Computed values

Task: estimate the DFT-PBEsol result for tetragonal ZnAl6SnN8 (P-42m).
Answer: static dielectric constant 9.8

Task: estimate the DFT-PBEsol result for monoclinic KLaTi2O6 (C2/m).
Answer: static dielectric constant 18.0

Task: estimate the DFT-r2SCAN result for rhombohedral ordered In0.2Al0.8P0.6As0.4 (R3m) (under 3 GPa).
Answer: static dielectric constant 10.1

Task: estimate the DFT-PBEsol result for orthorhombic ordered Ba0.5Sr2.5SiO5 (Fmm2) (biaxially strained by -2.4% in the (001) plane).
Answer: static dielectric constant 20.7

Task: estimate the DFT-PBEsol result for rhombohedral Ba2SrH3O3Br3 (R3) ([11-20] axis strained uniaxially by -1%).
Answer: static dielectric constant 9.9

Q: What does DFT-r2SCAN give for trigonal ordered Mg0.25Cd0.75S0.75Se0.25 (P3m1)?
A: The static dielectric constant is 8.4.

Task: estimate the DFT-PBEsol result for SnZrSiGeO7 (P1).
Answer: static dielectric constant 21.1

Q: What does DFT-r2SCAN give for orthorhombic BaGeF4 (Amm2)?
A: The static dielectric constant is 9.8.

Q: What does DFT-PBEsol give for K2CdTiO4 (I-4)?
A: The static dielectric constant is 10.4.

Q: What does DFT-r2SCAN give for rhombohedral Mg2LuNbO6 (R3)?
A: The static dielectric constant is 17.1.

Task: estimate the r2SCAN+D3(BJ) result for tetragonal BaMgBiF (P4/nmm).
Answer: static dielectric constant 14.8

Q: What does DFT-PBEsol give for KCu3O2 (P2) (remark: doubtful)?
A: The static dielectric constant is 9.8.